Computed values

tetragonal thorium ruthenium germanide (ThRu₂Ge₂) (I4/mmm), Sn replacing Ge, 1 out of 10
functional: r2SCAN
N(E) within ~0.4 eV of E_F: 0.448 states/eV per atom

tantalum tin selenide (TaSn₃Se₈), Sb replacing Sn (site 1 of 2) in a sheet, 1 out of 6
functional: MACE-MPA-0 (machine-learned potential)
ΔE_sub: 0.40 eV

tetragonal strontium hafnium zirconium oxide (Sr₂HfZrO₆) (I4/m)
functional: PBE
remark: doubtful: it includes the strain energy of another functional's geometry
ΔH_f: -3.33 eV/atom

HfNbSe4 (P2/m)
functional: PBE+D3(BJ)
average spacing between neighboring layers: 6.049 Å

calcite (calcium carbonate), Cl replacing O, 1 out of 24
functional: r2SCAN+rVV10
computed largest E_g near the Fermi energy: 2.509 eV
computed electronic gap between occupied and empty levels: 2.246 eV

Hg2SiO4 (Fddd), sheet, 1 layer
functional: PBE+D3
EA: 3.82 eV

NaCl-type tin arsenide(110) surface, d_slab = 6.1 Å
functional: PBEsol
E_vac − E_F: 4.61 eV

Al3P2As (Imm2), (010) surface, 17.6 Å film
functional: TPSS
remark: doubtful: it includes the strain energy of another functional's geometry
γ_surf: 0.92 J/m^2

rhombohedral aluminum indium gallium oxide (Al₂InGaO₆) (R3)
functional: SevenNet-l3i5 (machine-learned potential)
volume: 10.0 Å³ per atom

B2 MgY(110) surface (Pm3̄m), d_slab = 13.4 Å
functional: PBEsol
remark: doubtful: it includes the strain energy of another functional's geometry
γ_surf: 1.03 J/m^2

cubic lithium thallium telluride (Li₃TlTe₃) (Pm3̄m)
functional: LDA
computed bandgap energy: 0.00 eV

Ga3As2Sb (P3m1), (11-20) surface, 4.1 Å film
functional: vdW-DF-cx
computed direct gap E_g,dir: 1.526 eV